Computed values

MoSe$_8$Ta$_2$W (space group P3m1), Sb incorporated on the Ta sublattice (site 2 of 2), on 1 of 6 sublattice sites / MACE-MPA-0 (machine-learned potential) (remark: doubtful: it includes the strain energy of another functional's geometry) / energy of substitution 3.5 eV